| crystal | case | theory | remark | quadrupole coupling C_Q of ¹¹⁵In [MHz] | field-gradient asymmetry η |
|---|---|---|---|---|---|
| amorphous InGaZnO4 (cooled at 3 K/ps) | In atom (bonded to 5 O and 1 H; to 6 O without the defect; 1.93 Å from the defect) at an O vacancy holding one H (charge -1; as H on metal; the missing O was bonded to 2 In, 1 Ga and 1 Zn; nearest metals Zn at 1.7 Å, Ga at 1.7 Å, In at 2.0 Å, In at 2.3 Å and Zn at 3.2 Å) | r2SCAN meta-GGA | such values missed their lab check, which had only other elements; a learned potential made the glass; it may ionize in a larger cell; metals trap two of the electrons, and in HSE06 such forms are almost never as stable as charge +1 | 190 | 0.52 |